We ran PBE+D3(BJ) on a two-dimensional structure of Sn3S5Se (space group Cm) (1 layer) (remark: doubtful) and found that its ionization potential is 6.25 eV.
When a sheet of CuInP2Se6 (space group P-31c) (2 layers) is calculated with PBE+D3, the ionization potential is 5.65 eV.